DFT results

formula & symmetry & system & theory & result \\
\hline
orthorhombic BaCu$_3$S$_3$ & Cmcm, orthorhombic & (0 2 1) surface plane, slab: large & the study of adsorption in HSE06 (starting from r2SCAN's structures) & HSE06 ΔE$_{ads}$(H) -0.74 eV \\
tetragonal CoCd$_3$In$_8$Sn$_4$As$_{16}$ & I-4m2, tetragonal & - & r2SCAN+rVV10 & highest magnetic moment on any atom 2.18 Bohr magnetons; J$_s$ 0.00 T; energy of the lowest non-ferromagnetic order relative to the ferromagnetic state -36 meV per magnetic atom \\